Calculated properties

* Cs2K2OBr2 in I4/mmm: DFT-PBEsol hole eff. mass (directional harmonic avg.) 1.685 mₑ, modulus of rigidity (Hill average) 6.14 GPa, isotropic Young's modulus in the Voigt–Reuss–Hill (VRH) scheme 16.18 GPa, c11 33.96 GPa, c12 9.92 GPa
* orthorhombic Co2WSi2 in Fmmm: mBEEF volume 11.8 Å^3/atom